Calculated properties

crystal & symmetry & experiment & theory & ΔE$_{f}$ [eV per atom] \\
\hline
orthorhombic NiZn$_{2}$ & Pnma & - & r²SCAN & -0.20 \\
orthorhombic CoPt$_{2}$ScO$_{6}$ & Imma & - & r2SCAN+U & -1.60 \\
triclinic LiClO$_{3}$ & P1 & LiClO3 (phase not stated): formation enthalpy = -88.2 kcal/mol (298 K) & r²SCAN & -0.69 \\
rhombohedral CuScS$_{2}$ & R3m & - & r²SCAN & -1.46 \\
SmMo2SiC & Cmcm & - & PBE & -0.41 \\
Li2TaB4 & P6/mmm & - & r²SCAN & -0.52 \\
monoclinic RbAs$_{2}$F$_{7}$ & C2/c & - & r²SCAN & -2.43 \\
orthorhombic VCoB$_{8}$ & P2$_{1}$2$_{1}$2 & - & PBE & -0.20 \\